According to r2SCAN-D4//ωB97X-D3(BJ), the gas-phase abstraction by NH2 from Al(CH3CH(CH3)O)(CH3)2, giving Al(CH3CH(CH2)O)(CH3)2 + NH3 (remark: the same calculation in ωB97M-V missed its lab check on activation energies; the saddle lies below the separated products) has an enthalpy of the doublet transition state relative to the separated reactants at 298 K of -80.7 kJ mol⁻¹.
According to RPBE//rev-vdW-DF2, OH adsorbed on Ir(111) precovered with 2.5 Me-amd per nm² (1.61 nm² cell, Me-amd: N,N'-dimethylacetamidinate) (remark: the same calculation in rev-vdW-DF2 missed its lab check on clean surfaces) has a ΔE_form (ref. H2O(g) and H2(g)) of 0.53 eV.
At the harmonic transition-state theory on optB88-vdW//rev-vdW-DF2 level, the reaction Si3H8* → SiH3SiH2SiH2* + H* on Si-terminated CoSi2(111) precovered with 4.0 (Cp) per nm² (lateral cell area: 1.49 nm²) (remark: the same calculation in rev-vdW-DF2 missed its lab check on clean surfaces' barriers; the layer has a lower arrangement that the search missed) shows a log10(k_1/s⁻¹), forward step, T = 200 °C of -1.5, a log10(k_1/s⁻¹), forward step, T = 300 °C of 0.8, a log10(k_1/s⁻¹), forward step, T = 400 °C of 2.5 and a log10 γ (reaction probability per gas-phase collision with the surface, no blocking by the layer, 300 °C) of -9.7.
At the optB86b-vdW level, a bilayer of GaSe-type Ga2SSe (S-Ga-Ga-Se from the bottom) on GaSe-type Ga2SSe (Se-Ga-Ga-S from the bottom) sliding from AbbA BccB to AbbA CaaC stacking (sites lettered from the bottom, anions in capitals) (remark: not checked against measurements; sensitive to the choice of valence shells) shows a shear DW energy (FK model) of 0.716 eV/nm, a tensile DW energy (FK model) of 1.154 eV/nm and a Frenkel–Kontorova soliton width for a tensile wall of 6.47 nm.
According to PBEsol on HSE06 geometries, Li on Ga's site next to Si on Ga's site in beta-Ga2O3 (C2/m) (charge +1, spin 1, on the Ga site with 4 O at a mean 1.84 Å and the Ga site with 4 O at a mean 1.84 Å, about C1 symmetry, nucleus: Ga with 4 O at 1.82 to 1.90 Å, 3.52 Å from the atom with the most spin) has a nuclear quadrupole coupling constant (NQCC) of gallium-69 of -20.9 MHz and a Voronoi spin population of the atom of -0.004 electrons.
According to HSE, interstitial O in amorphous In-Ga-Zn oxide (In:Ga:Zn = 2:1:3) (at a site where it rests at charge 0 as a peroxide ion, with O bonded to Zn at 1.98 Å, Zn at 2.06 Å, Zn at 2.07 Å, and O bonded to Zn at 1.92 Å, In at 2.20 Å) (remark: a learned potential made the glass; not checked against measurements, and a related check on crystals missed; a single hole may be bound too weakly; one site in one model) has an E_CBM - E(0/-1) of 0.41 eV, an E_CBM - E(-1/-2) of 1.18 eV, an E(0/-1) - E_VBM of 1.82 eV and an E(-1/-2) - E_VBM of 1.05 eV.
At the r2SCAN ΔSCF on r2SCAN+rVV10 geometries level, a surface Ti atom (bonded to 4 O, and to O of the adsorbate; 1.6 Å below the adsorbate-free surface's top heavy atom) beside the adsorbed product of the step OH* + HCOOH → O2CH* + H2O on TiO2(001) (anatase, hydroxylated, terminal OH at 4.7 nm⁻²) (adsorbate coverage of 0.78 per nm²) (remark: the real surface's full reconstruction is left out; the product may have lower forms; less sure for a transition metal in a compound) shows a binding energy offset of the titanium 2p3/2 photoemission peak from the substrate's own peak of -0.35 eV, a Ti 2p3/2 CLS in the initial-state approximation, relative to the substrate peak of -0.69 eV and a Ti 2p3/2 core-level shift from the substrate line (final-state part only) of 0.34 eV.
At the r²SCAN level, Cl_O in amorphous In-Ga-Zn-O (In:Ga:Zn = 2:2:1) (charge +1, as a chloride ion, with Cl bonded to Ga at 2.51 Å, In at 2.54 Å, Zn at 2.68 Å, In at 2.88 Å) (remark: a learned potential made the glass) shows an ω_max of the defect (harmonic, host fixed) of 248 cm-1 and an AIM charge q(Cl) of that atom of -0.64 e.
At the DD-r2SCAN + one-dimensional multiphonon theory with HSE06 coupling level, the Ga-H pair (Ga_{Al}–H_{i}) in alpha-aluminium oxide (R-3c) (overall spin moment 0 μB when the defect charge is +1, 1 μB when it is 0, metastable arrangement when it is +1) (remark: one charge is never the lowest (negative U); one vibration describes it poorly; from an extrapolated curve; other routes probably dominate; such values missed their lab check badly, and real capture can be far faster) shows a direct multiphonon-emission cross section for conduction-band electron capture at 300 K, q = +1 of 1.6e-16 cm².
According to DD-PBE0 on HSE06 geometries, a substitutional Cr impurity at the Zr site in monoclinic zirconium oxide (P2_1/c) (charge -2, spin 2, about C1 symmetry, nucleus: O with 3 Zr at 2.06 to 2.15 Å, 3.32 Å from the atom with the most spin) has an isotropic ¹⁷O hyperfine constant A_iso of -1.15 MHz, a ¹⁷O dipolar hyperfine coupling T (A∥ = a_iso + 2T) of -0.52 MHz, a quadrupolar coupling constant χ of oxygen-17 of -0.62 MHz and a Voronoi spin population of the atom of 0.014 electrons.
According to B3LYP-D4/C-PCM, the third transition state in the aqueous cleavage of the Si-N bond of Si(NH2)(OH)2-N(SiH3)2 (a cluster model of silicon nitride) by H3PO4 with H3O⁺ (3 further explicit waters, etchant at 1 mol/L, its parts already together, associative path; at this point: Si-N breaks) has a d(Si–N) for the bond to the leaving group of 2.527 Å and an absolute value of the imaginary frequency of 161 cm-1.
According to rev-vdW-DF2, an ordered monolayer of the carboxylic acid C13H26O2 (R-COOH → RCOO* + ½ H2, R = dodecyl) on bare WC(0001), ending in W (5.47 molecules/nm², 2 per cell) (remark: not checked against measurements; a carboxylate has bent over, and binds through its carbon too) has a ΔE_rxn per molecule (vs uncoated surface + gas, negative if favourable) of -3.07 eV and an area-normalized reaction energy with respect to the uncoated substrate and the vapor (negative values favorable) of -16.8 eV/nm².
According to PBEsol ΔSCF on r2SCAN geometries, a W atom (bonded to 1 O at 2.17 Å and 10 W at 2.71 to 3.22 Å; bonded to the added O; 2.2 Å into the electrode from the electrode's outer plane) at interstitial O (2.5 Å into the electrode from the electrode's outer plane) in a stack of monoclinic HfO2(010) between tungsten(110) electrodes (remark: atoms' shifts narrowly missed their lab check; one small model of the interface) has a W 4f CLS vs. the same atom with the defect absent of 0.30 eV, an initial-state part of the defect-induced W 4f BE shift (same atom, with vs. without the defect) of 0.39 eV and a final-state term of ΔE_B(W 4f) relative to the same atom in the defect-free model of -0.09 eV.
At the RPBE//rev-vdW-DF2 level, HI adsorbed on Rh(111) precovered with 6.0 Cl per nm² (1.01 nm² cell) (remark: the same calculation in rev-vdW-DF2 missed its lab check on clean surfaces) shows an adsorption energy ΔE_ads (exothermic negative) of -0.01 eV.
At the r2SCAN+rVV10 level, one adsorbed ruthenium atom at a step with a triangular microfacet (B type) on the (0001) surface of magnesium (remark: this method missed its lab check on metal adatoms; the adatom is metastable, as it's lower once it enters or rearranges the surface; functionals disagree on its spin) shows an energy change on adsorbing a free atom at the step's foot (negative if bound) of -4.417 eV.
According to RPBE//r2SCAN+rVV10, the ligand transfer F* + AlCl(CH3)2 → Cl* + AlF(CH3)2, which hands Cl to a top Si atom (originally bonded to 3 N and 1 F) on β-Si3N4(0001) with F and NH coverages of 6.0 and 6.0 nm⁻², respectively (A = 1.50 nm² per surface cell) (remark: not checked against measurements) has an adsorption energy before reaction (negative if bound) of 0.07 eV and an energy of reaction between the separated reactants and the separated products of 0.49 eV.
According to r²SCAN, bromine at the Σ5 (310)[001] symmetric tilt grain boundary in fcc copper (one segregated atom for every 0.81 nm² of boundary) (remark: this method missed its lab check) has a segregation energy at the preferred site with respect to the substitutional position in bulk Cu (negative = exothermic) of -1.24 eV.
At the rev-vdW-DF2 level, N2H4 on I-precovered Mo(110) (6.2 I/nm²) (lateral cell area: 1.12 nm²) (remark: this method missed its lab check on clean surfaces) shows an adsorption energy ΔE_ads (exothermic negative) of -1.13 eV and an adsorption energy relative to that on the clean surface (positive = destabilized) of 0.61 eV.
According to r2SCAN+rVV10, the band of the C-C stretch of CH3 bonded to C (mixed with the N-C stretch of CH2 bonded to C and N; the lower in wavenumber of 2 such; 3 modes per cell) at the reacting site after the step Si-H* + Hf(NEtMe)4 → Si-Hf(NEtMe)3* + HNEtMe on Si(111):H with one H on every atop site (A_cell = 1.2 nm²) (remark: not checked against measurements; the product may have lower forms) has an IR intensity per cell from the dynamic dipole normal to the surface of 4.0 km/mol.
At the r2SCAN+rVV10 on rescaled rev-vdW-DF2 geometries level, in-diffusion of C at Ni-terminated δ-Ni2Si(100) (axes b < a < c, 1.9 C atoms/nm², from its most stable site up to 2.15 Å deep to that 2.15 to 4.3 Å deep) (remark: not checked against measurements; the saddle leads to a state with a displaced host atom) shows a ZPE-uncorrected overall barrier of 1.70 eV.
At the r2SCAN+rVV10 level, the reaction Mg-O + NH3 → Mg-NH2 + H-O of one molecule with one Mg-O bond in amorphous phase of CaMgSi2O6 (at one 1.96 Å bond picked as typical, with the attacked Mg bonded to 4 O, and the leaving O to 1 Si, 1 Mg and 1 Ca at angles of 104° and 127° to the bond, at the transition state) (remark: a learned potential made the glass; other bonds change too; the attacked bond doesn't fully break) shows an imaginary frequency ν‡ with the rest of the glass network frozen of 400 cm-1, a distance between the attacked Mg and the leaving O of 2.26 Å, a distance from the molecule-derived N to the attacked Mg site of 2.12 Å, a distance d(N–H) between the molecule's N and the H being transferred of 1.84 Å and a distance between the leaving O and the transferred H of 0.99 Å.
According to HSE, the Si-H pair (Si_{Hf}–H_{i}) in monoclinic hafnium dioxide (spin-polarized, total moment 1 μB at charge state 0 and 0 μB at charge state -1) (remark: one charge is never the lowest (negative U); such energies were too low in their lab check) has a vertical emission energy for radiative capture of an electron by the defect in charge state 0 of 0.61 eV and an E_opt (vertical), electron photoionization to the conduction band from charge -1 of 5.50 eV.
At the HSE level, interstitial C near the interface of SiO2 on 4H-SiC(1-100) (2.4 Å into the 4H-SiC from interface 1, bonded to 1 C + 2 Si at charge +2, bonded to 1 C + 3 Si at charge -2) (remark: one site in one model; its depth differs with its charge; this method missed its lab check) shows an isotropic C-13 hyperfine coupling of the atom with the most spin at charge state -1 of 70.7 MHz.
At the r2SCAN + T-matrix and Boltzmann transport level, a substitutional H impurity at the As site in indium(III) arsenide (q = 0, H displaced into an interstitial–vacancy-like geometry, n_def = 1 × 10²⁰ cm⁻³) (remark: this method missed its lab check; the host's gap nearly or wholly closes in this functional) shows an average rate of phonon scattering by defects at 0.5 THz from bond-stiffness changes alone of 0.40 ns⁻¹, an average rate of phonon scattering by defects at 1 THz from bond-stiffness changes alone of 32 ns⁻¹, an average rate of phonon scattering by defects at 1.5 THz from bond-stiffness changes alone of 65 ns⁻¹ and an average rate of phonon scattering by defects at 2 THz from bond-stiffness changes alone of 81 ns⁻¹.
According to DD-PBE0 on HSE06 geometries, Zn on Y's site in cubic Y2O3 (Ia-3) (charge +1, spin 1, on the Y site with 6 O at a mean 2.28 Å, about C2 symmetry, nucleus: O with 1 Zn at 2.17 Å and 3 Y at 2.32 to 2.38 Å, 2.94 Å from the atom with the most spin, mean of 2 alike) (remark: a lower, rearranged state exists) has an isotropic ¹⁷O hyperfine constant A_iso of -5.20 MHz, a ¹⁷O dipolar hyperfine coupling T (A∥ = a_iso + 2T) of 3.20 MHz, a quadrupolar coupling constant χ of oxygen-17 of -3.62 MHz and a Voronoi spin population of the atom of 0.071 electrons.
According to r2SCAN+rVV10, the etch step (*Ge)(*Si)(*SiCl)GeCl + H(g) → (*Ge)(*Si)GeHCl + *SiCl• (H• breaking the Ge-Si dimer bond, from the Ge side) on Si0.5Ge0.5(100)-(2×1), with one Cl on each dimer atom (at a site with one Ge that starts bonded to Cl at 2.16, Si at 2.41, Si at 2.47 and Ge at 2.44 Å, whose 2.47 Å bond breaks, 1.22 nm² cell) (remark: one random arrangement of the alloy) has an outward dipole moment of the cell with the products adsorbed, relative to the unreacted surface of 0.06 e Å.
At the HSE level, a substitutional Au impurity at the Sn site in rutile stannic oxide (charge 0, spin 1/2, about C2h symmetry, nucleus: Sn with 6 O at 2.01 to 2.07 Å, 3.22 Å from the atom with the most spin, mean of 2 alike) (remark: the isotropic part lacks core polarization) shows a ¹¹⁹Sn isotropic hyperfine parameter of 143 MHz and an anisotropic ¹¹⁹Sn hyperfine coupling constant b (A∥ = a + 2b) of -6.20 MHz.
At the r2SCAN-D4//ωB97X-D3(BJ) level, the gas-phase abstraction ScCp2Cl + SiH3 → ScCp2 + SiH3Cl (remark: the same calculation in ωB97M-V missed its lab check on transition metals' reaction enthalpies) shows a H(products) − H(reactants) at 298 K of 44.7 kJ mol⁻¹.
At the DD-r2SCAN level, the N-H pair (N_{As}–H_{i}) in gallium(III) arsenide (overall spin moment 1 μB when the defect charge is 0, 0 μB when it is -1, metastable arrangement when it is -1) (remark: one charge would lose its carrier to a band; such values missed their lab check) shows a 0 K emission peak width (FWHM) for capture of a VBM hole by the -1 charge state of 0.18 eV.
According to HSE06 ΔSCF on r2SCAN geometries, an O atom (of a hydroxyl; neighbours Zn at 1.88 Å (which has 4 O), Zn at 1.98 Å (4 O); H at 0.986 Å; 0.99 Å from the defect) at interstitial H (charge -1; as a hydroxyl; nearest metals Zn at 2.2 Å, Zn at 2.4 Å, Ga at 2.5 Å, Ga at 3.0 Å and Ga at 3.0 Å) in amorphous Ga-Zn oxide (Ga:Zn = 1:1) (remark: a learned potential made the glass; metals trap two of the electrons; includes a lasting rearrangement of the glass; without the cell's charged background, about 0.2 eV higher per unit of positive charge) has an O 1s binding energy relative to the average for oxygen in the defect-free film of 0.37 eV.
At the r2SCAN+rVV10 level, the etch step (*O)3Si(OSi(CH3)3) + HF(g) + HF(g) → (*O)3SiF + HF(g) + Si(CH3)3(OH)(g) (HF replacing OSi(CH3)3, with a second HF as the proton's relay) on amorphous SiO2 carrying 2.1 O-bound trimethylsilyl groups and 2.1 OH on each square nanometer (at the Si atom initially coordinated to four O atoms at 1.59, 1.61, 1.65 and 1.65 Å, breaking the 1.59 Å bond, 1.45 nm² supercell) (remark: one patch of a glass that a learned potential made; one site of one small amorphous model; the product has a lower form) shows a zero-point contribution to ΔE_rxn from separated reactants to separated products of 0.07 eV.
At the HSE06 on r2SCAN geometries level, an O atom (bonded to 3 In and 1 Zn; 3.26 Å from the defect) at an O vacancy (charge +2; the missing O was bonded to 4 In; nearest metals In at 2.3 Å, In at 2.7 Å, In at 2.7 Å, In at 2.9 Å and In at 3.5 Å) in amorphous In-Zn oxide (In:Zn = 5:1) (remark: such values missed their lab check; a learned potential made the glass; includes a lasting rearrangement of the glass) shows a ¹⁷O quadrupolar coupling constant C_Q of -3.12 MHz.